{"compound": "wurtzite AlN", "space_group": "P63mc", "system": "Sr(Al), net spin moment: 1 μB for charge 0, 0 μB for charge -1", "method": "r²SCAN", "mass-weighted atomic displacement between the relaxed 0 and -1 charge states [amu^½ Å]": 2.14, "peak atomic displacement for the 0/-1 charge-state pair [angstrom]": 0.17}
{"compound": "diamond cubic Si", "space_group": "Fd-3m", "system": "Ge on Si's site next to interstitial Si, net spin 1 μB at charge +1 and 0 μB at charge 0, in a metastable form at charge 0", "method": "HSE", "remark": "one charge is never the lowest (negative U); it has rearranged away from the named sites", "mass-weighted atomic displacement between the relaxed +1 and 0 charge states [amu^½ Å]": 4.98, "peak atomic displacement for the +1/0 charge-state pair [angstrom]": 0.85}
{"compound": "4H-SiC", "space_group": "P63mc", "system": "Fe on Si's site, on the hexagonal site of Si, net spin 5 μB at charge -1 and 4 μB at charge -2", "method": "DD-r²SCAN", "mass-weighted atomic displacement between the relaxed -1 and -2 charge states [amu^½ Å]": 0.47, "peak atomic displacement for the -1/-2 charge-state pair [angstrom]": 0.05}
{"compound": "monoclinic HfO2", "space_group": "P21/c", "system": "Ti on Hf's site next to interstitial N, net spin 0 μB at charge +3 and 1 μB at charge +2, in a metastable form at charge +3", "method": "r²SCAN", "mass-weighted atomic displacement between the relaxed +3 and +2 charge states [amu^½ Å]": 2.40, "peak atomic displacement for the +3/+2 charge-state pair [angstrom]": 0.15}
{"compound": "α-quartz SiO2", "space_group": "P3221", "system": "F on O's site next to Mg on Si's site, net spin 0 μB at charge +1 and 1 μB at charge 0", "method": "HISS", "remark": "it has rearranged away from the named sites", "mass-weighted atomic displacement between the relaxed +1 and 0 charge states [amu^½ Å]": 13.60, "peak atomic displacement for the +1/0 charge-state pair [angstrom]": 1.65}
{"compound": "interstitial H near the interfaces of the HfO2/SiO2 stack on Si(001)", "system": "0.5 Å inside a-SiO2, from interface 4, the lower Si(001)/a-SiO2 interface, bonded to 1 O in the +1 charge state and to 1 Si in the -1 state", "method": "HSE", "remark": "one site in one model; its depth differs with its charge; this method missed its lab check; includes rebonding", "ΔQ between the relaxed geometries of charge states +1 and -1 [amu^½ Å]": 11.0}